Calculated properties

crystal	system	theory	remark	effective CN of Nd	mean Nd bond length [angstrom]	effective CN of Hf	mean Hf bond length [angstrom]	effective CN of O	mean O bond length [angstrom]
Nd-doped, O-deficient tetragonal HfO2 (P42/nmc) with Nd on 6.25% of cation sites and compensating vacancies on 1.56% of O sites	in-plane lattice fixed to the polar phase's (111) plane at -2% biaxial strain, most stable orientation of this phase, one Hf30Nd2O63 special quasirandom structure	r2SCAN+rVV10	the tetragonal cell is distorted, and is tetragonal only on average	7.7	2.398	6.7	2.131	3.4	2.139